First-principles data

- Y₃InO₄Br₂ (P4/mmm): DFT-r2SCAN net magnetic moment μ 0.00 μB per atom
- ordered Sn₀.₂Si₀.₈ (R-3m): DFT-r2SCAN net magnetic moment μ 0.00 μB per atom
- GeNb9O9Cl20F (Cm): r2SCAN+D4 net magnetic moment μ 0.00 μB per atom
- ScAlN2 (Pna21): HSEsol net magnetic moment μ 0.00 μB per atom
- GaAl₆Sb₇ (P6₃): DFT-r2SCAN net magnetic moment μ 0.00 μB per atom
- Pd5Al3 (Pbam): DFT-r2SCAN net magnetic moment μ 0.00 μB per atom
- BiSnSbO₆ (P312): DFT-r2SCAN net magnetic moment μ 0.00 μB per atom
- SrZnSiS₄ (P3₁): r2SCAN+rVV10 net magnetic moment μ 0.00 μB per atom
- CuCdSnGeSiAs₅ (P1): r2SCAN+rVV10 net magnetic moment μ 0.00 μB per atom
- ordered Be₂Ge₀.₅Si₀.₅Se₂ (R3m): DFT-r2SCAN net magnetic moment μ 0.00 μB per atom
- Li2PbNiO4 (P2/c): r2SCAN+U net magnetic moment μ 0.00 μB per atom
- GdMoO4 (C2/c): r2SCAN+U net magnetic moment μ 0.00 μB per atom
- orthorhombic Ni₄Nb₂O₉ (Pbcn): r2SCAN+U net magnetic moment μ 0.00 μB per atom
- ZnB2S4 (I-4): r2SCAN+rVV10 net magnetic moment μ 0.00 μB per atom
- strontium hafnium selenide (SrHfSe₃) (P6₃/mmc): r2SCAN+rVV10 net magnetic moment μ 0.00 μB per atom
- wolframite-type nickel molybdate (P2/c): r2SCAN+U net magnetic moment μ 0.00 μB per atom
- Sr3MgO (Pm-3m): r2SCAN+rVV10 (remark: the magnetic order is undecided) net magnetic moment μ 0.07 μB per atom
- Sr₂PtIn₂As₃ (P-6m2): DFT-r2SCAN net magnetic moment μ 0.00 μB per atom
- KNb3O6F3 (C2): DFT-PBEsol net magnetic moment μ 0.00 μB per atom
- HfTe (P-6m2): DFT-r2SCAN net magnetic moment μ 0.00 μB per atom
- Tc₂CuIn₈ (P4/mmm): DFT-PBEsol net magnetic moment μ 0.00 μB per atom
- CdSn₁₂Te₁₀S₃ (R3): DFT-r2SCAN net magnetic moment μ 0.00 μB per atom
- orthorhombic BaNi₂P₄: DFT-r2SCAN net magnetic moment μ 0.00 μB per atom
- In₂Ga₄O₉ (P6₃/mcm): DFT-r2SCAN net magnetic moment μ 0.00 μB per atom